rhombohedral cadmium cyanamide in R-3m, #166 was studied in r²SCAN, where its mean lattice thermal conductivity at 300 K equals 7.190 W/(m K), its lattice thermal conductivity across the c axis at 300 K equals 6.278 W/(m K), its lattice thermal conductivity along the c axis at 300 K equals 9.013 W/(m K) and its mean lattice thermal conductivity at 300 K with a single isotope of each element equals 7.252 W/(m K). Within PBEsol, trigonal In3P2As in P-3m1, #164 is found to have a density of states within about 0.2 eV of the Fermi level of 0.471 states/eV per atom, a shear modulus (Hill average) of 36.62 GPa, a Young's modulus (Hill average) of 95.26 GPa, an elastic constant C11 of 127.4 GPa, an elastic constant C12 of 51.50 GPa and an elastic constant C13 of 61.26 GPa. Within Stillinger-Weber (force field), trigonal CdHgZn2Se4 in P3m1, #156 (under 2 GPa) is found to have a lowest optical phonon at the zone centre (negative if imaginary) of 42.16 cm⁻¹. Within LDA, cubic MnZn4 in Im-3m, #229 (remark: not the ground state) is found to have a magnetic moment of 0.0 μB/atom. Within r²SCAN, tetragonal Sr3Sc2O6 in I4/mmm, #139 ((001)-plane biaxial strain: -2.4%) (remark: without LO-TO splitting) is found to have a highest zone-center phonon of 665 cm-1. vacancy-ordered double perovskite cesium hafnium bromide (cell parameters taken from Cs2HfCl6) was studied in GLLB-SC, where its calculated band gap equals 5.2 eV. Within r²SCAN+SOC, tetragonal HfZrCuZn in P4mm, #99 (cell parameters taken from HfZrPdZn) is found to have a density of states within about 0.2 eV of the Fermi level of 1.073 states/eV per atom and a mean Fermi velocity of 2.098 10⁵ m/s. tetragonal gadolinium vanadate in P4/nbm, #125 ([110] axis strained uniaxially by -1%) was studied in MACE-MPA-0+D3(BJ) (machine-learned potential), where its energy relative to the unstrained cell equals 0.525 meV/atom and its uniaxial stress, positive in tension equals -1.371 GPa. Within AM05, rhombohedral KTlGe2Br6 in R3, #146 (remark: doubtful: it includes the strain energy of another functional's geometry) is found to have a formation energy of -0.9 eV/atom. tetragonal IrNiSn4 in P4/mmm, #123 was studied in AM05, where its density of states within about 0.2 eV of the Fermi level equals 0.337 states/eV per atom. Within HISS, hexagonal titanium nitride in P-62m, #189 is found to have a calculated band gap of 0.0 eV. As measured, TiN (rock-salt (B1), Fm-3m) has a band gap of 0 eV (a metal, no gap). Within r²SCAN, rhombohedral MgGaAlO4 in R3m, #160 is found to have a volume of 10 Å³/atom. Within BEEF-vdW, tetragonal In5P4Sb in I-4m2, #119 ((001)-plane biaxial strain: -2%) is found to have an energy relative to the unstrained cell of 5.531 meV/atom and a mean in-plane stress, positive in tension of -1.568 GPa. tetragonal Nb7Au in P4/mmm, #123 (under 8 GPa) was studied in PBEsol (remark: without LO-TO splitting), where its highest zone-center phonon equals 260 cm-1. tetragonal Sc10CuAu in I4/mmm, #139 was studied in PBEsol, where its spin polarisation near the Fermi level equals 2.87 %. Lu10CuAu in I4/mmm was studied in SOGGA, where its density of states within about 0.4 eV of the Fermi level equals 1.247 states/eV per atom. Within HSE06+D3(BJ), Hg2AsI2 in P-1 (at 6 GPa) is found to have a calculated smallest direct gap of 1.897 eV. LiZnSb in F-43m was studied in PET-OMAD-S (machine-learned potential), where its bulk modulus equals 52 GPa. Within PBEsol, hexagonal SrPd2Ga3 in P6/mmm, #191 is found to have a volume of 18 Å³/atom. Within r²SCAN, tetragonal CdAg5 in P4/mmm, #123 is found to have a resistivity from phonons at 300 K (in the basal plane) of 2.980 μΩ cm, a resistivity from phonons at 300 K (along c) of 2.974 μΩ cm, an electron-phonon coupling constant λ of 0.193 and an electrons' mean free path at 300 K of 33.01 nm. Within PBEsol, monoclinic HgTlBiSnBr4 in Cm, #8 (remark: doubtful: it relaxed to a cell whose proportions differ from the given one's by over 8%) is found to have an electron effective mass of 0.24 m_e. tetragonal CaYNi2 in P4/mmm, #123 was studied in PET-OMat-S (machine-learned potential), where its lowest optical phonon at the zone centre (negative if imaginary) equals 91.98 cm⁻¹. zinc-blende cadmium selenide was studied in DD-RSH-CAM, where its calculated band gap equals 1.6 eV. Experiment gives it a band gap of 1.7 eV (sphalerite, 300 K, direct). cubic CrCu4In in F-43m, #216 was studied in PET-OMat-S (machine-learned potential), where its lowest optical phonon at the zone centre (negative if imaginary) equals 77.19 cm⁻¹. Within SevenNet-0 (machine-learned potential), rhombohedral Ru5Al2 in R-3m, #166 (cell parameters taken from Fe5Al2) is found to have a lowest optical phonon at the zone centre (negative if imaginary) of 116.7 cm⁻¹. monoclinic Ba2Mg4Se5S in C2, #5 was studied in r²SCAN, where its hole mass (harmonic mean over directions) equals 0.453 m_e, its highest zone-centre vibration of the computed cell equals 299.2 cm⁻¹ and its energy of mixing from BaMg2S3 and BaMg2Se3 in the Immm structure equals 0.526 meV/atom. Within SevenNet-l3i5 (machine-learned potential), orthorhombic Sc2AlN3 in Immm, #71 ([010] axis strained uniaxially by +1.2%) is found to have a volume of 11 Å³/atom. monoclinic Li3PSe3S in Cm, #8 was studied in GW (G0W0@HSE06), where its calculated band gap equals 4.1 eV. Within PBEsol, tetragonal WNbGeSi3 in P4/mmm, #123 is found to have a bulk modulus of 198 GPa. Within PBEsol, tetragonal Au2In in I4/mmm, #139 is found to have a resistivity times mean free path, ρλ (mean over directions) of 9.129 10⁻¹⁶ Ω m², a resistivity times mean free path, ρλ (in the basal plane) of 8.640 10⁻¹⁶ Ω m², a resistivity times mean free path, ρλ (along c) of 10.29 10⁻¹⁶ Ω m², a Poisson's ratio (Hill average) of 0.422, a longitudinal speed of sound in a polycrystal of 3.031 km/s and a transverse speed of sound in a polycrystal of 1.112 km/s. monoclinic Y6AlGaSe4 in C2/m, #12 was studied in r²SCAN, where its mean distance from Ga to its 6 nearest neighbours equals 2.900 Å and its mean distance from Al to its 6 nearest neighbours equals 2.941 Å. ScIrFeGa in F-43m was studied in r²SCAN (remark: doubtful: the run may have ended in a false, metastable or unconverged electronic or spin state; without LO-TO splitting), where its highest zone-center phonon equals 269 cm-1.